Calculated properties

## TiW2 (I4/mmm), (110) surface, 11.1 Å film
PBEsol results
vacuum work function: 4.80 eV

## Ag7Pt3(110) (Pmm2, no. 25), 6.9 Å film
HSE06 results
vacuum work function: 4.72 eV

## Zn2Cu4Y3(010) (C2/m, no. 12), 8.5 Å film
r2SCAN+rVV10 results
vacuum work function: 3.63 eV

## InGeGaTe3(11-20) (P3m1, no. 156), 8.4 Å film
PBEsol results
vacuum work function: 4.51 eV

## HfZr2N (R-3m), (11-20) surface, 6.4 Å film
LDA results
vacuum work function: 2.72 eV

## NiSrGe2(11-20) (R-3m, no. 166), 4.0 Å film
LDA results
vacuum work function: 3.30 eV

## Pt3Cu4 (C2/m), (100) surface, 10.4 Å film
MGGAC results
vacuum work function: 4.83 eV

## AgNi2La2(101) (P4/mbm, no. 127), 6.8 Å film
r2SCAN results
vacuum work function: 2.64 eV

## AgRh2Zr2(100) (P4/mbm, no. 127), 3.7 Å film
r2SCAN+SOC results
vacuum work function: 3.91 eV

## Sc3Se2S (Immm), (001) surface, 5.7 Å film
r2SCAN results
vacuum work function: 3.07 eV

## Al2Sc(10-10) (P63/mmc, no. 194), 9.2 Å film
LDA results
vacuum work function: 3.86 eV

## MnS2, sheet
PBEsol results
vacuum work function: 5.69 eV

## V3Ti(100) (P4/nmm, no. 129), 8.9 Å film
HSE06 results
vacuum work function: 3.50 eV

## PdNb2S6 (C2/m), sheet, 2 layers
r2SCAN+D3(BJ) results
vacuum work function: 5.73 eV

## RuAl8 (I4/mmm), (001) surface, 7.8 Å film
r2SCAN+SOC results
vacuum work function: 4.46 eV

## BaPdIn (C2/m), (001) surface, 17.1 Å film
HSE06 results
vacuum work function: 2.25 eV

## CoYSb2(101) (P4/nmm, no. 129), 7.8 Å film
LDA results
vacuum work function: 4.54 eV

## SiC (Amm2), (010) surface, 12.6 Å film
PBEsol+D3 results
vacuum work function: 4.23 eV
observed: SiC (phase not stated): work function 3.5 eV (effective Richardson value, thermionic emission)

## In2Au(311) (Fm-3m, no. 225), 9.9 Å film
r2SCAN results
vacuum work function: 4.35 eV

## Zn6Zr2Sc(10-10) (P6/mmm, no. 191), 12.8 Å film
r2SCAN results
vacuum work function: 4.47 eV

## BaPt4Si4 (I4/m), (100) surface, 4.2 Å film
PBEsol results
vacuum work function: 4.56 eV

## Al5Cu, (110) thin film, about 9 Å thick ({111} on the underlying cubic axes), with Ga for the outermost Al
HSE06 results
vacuum work function: 4.01 eV

## AlAuNb4C2(11-20) (P-6m2, no. 187), 6.2 Å film
PBEsol results
remark: doubtful: the cells may differ in a second way, such as a distortion that only some of them made, so their differences needn't come from the stated change
vacuum work function: 3.64 eV

## Al3Ag(110) (P4/nmm, no. 129), 10.2 Å film
optB86b-vdW results
vacuum work function: 4.56 eV

## ZnV2N(11-20) (R-3m, no. 166), 8.6 Å film
SG4 results
vacuum work function: 3.69 eV

## Ti5WZn2 (I4/mmm), (100) surface, 6.8 Å film
HSE06 results
vacuum work function: 4.44 eV

## Pt6Y2Si(0001) (R-3m, no. 166), 11.5 Å film
HSE06 results
vacuum work function: 4.90 eV

## CuAgYLa(110) (F-43m, no. 216), 5.1 Å film
MS-PBEl results
vacuum work function: 2.76 eV

## Au4Ca3Ge2(110) (C2/m, no. 12), 8.2 Å film
r2SCAN results
vacuum work function: 3.44 eV

## PtNb4(100) (C2/m, no. 12), 13.2 Å film
TASK results
vacuum work function: 3.04 eV

## PtSi2(100) (Pnnm, no. 58), 11.3 Å film
TM results
vacuum work function: 4.84 eV

## FeRu2Ta(110) (Fm-3m, no. 225), 6.5 Å film
PBEsol results
vacuum work function: 4.82 eV